Simulation summary

Calculations on the La_{Hf}–N_{O} pair in ferroelectric orthorhombic hafnium dioxide (charge state 0, 4-fold coordinated O site, C1 symmetry) with r²SCAN (remark: the structure may be metastable in r2SCAN) yield a N–O bond length at the defect of 1.532 angstrom and a total spin magnetic moment of 0 μB.